Computed values

With r2SCAN+rVV10, we obtain for triclinic C$_{6}$H$_{12}$CaO$_{12}$S$_{2}$ (P$\bar{1}$) a shear modulus G of 8.6 GPa, a Young modulus of 22.9 GPa, a Poisson coefficient of 0.34, a density of 1.86 g/cm³, a bulk modulus of 19.7 GPa and an elastic anisotropy index Aᵁ of 8.0.

With r2SCAN+rVV10, we obtain for C8H12FeN2O4S (Pmc21) a shear modulus G of 11.0 GPa, a Young modulus of 30.0 GPa, a Poisson coefficient of 0.37, a density of 1.90 g/cm³, a bulk modulus of 34.4 GPa and an elastic anisotropy index Aᵁ of 5.1.

With r2SCAN+rVV10, we obtain for tetragonal MgInAlTe$_{4}$ (I$\bar{4}$) a shear modulus G of 16.2 GPa, a Young modulus of 41.1 GPa, a Poisson coefficient of 0.27, a density of 4.79 g/cm³, a bulk modulus of 29.9 GPa and an elastic anisotropy index Aᵁ of 0.97.

Calculations on Fe3B7O14 (Cc) with r2SCAN+U yield a shear modulus G of 99.3 GPa, a Young modulus of 242 GPa, a Poisson coefficient of 0.22, a density of 3.54 g/cm³, a bulk modulus of 141 GPa and an elastic anisotropy index Aᵁ of 0.17.